DFT results

We ran HSE on Cs2CuSbSe4 [I-4, tetragonal] and found that its calculated minimum vertical gap between the valence and conduction bands is 1.51 eV, its calculated band gap with SOC is 1.49 eV, its D_calc is 4.62 g/cm³ and its energy above the lowest-energy combination of other phases is 20 meV atom⁻¹.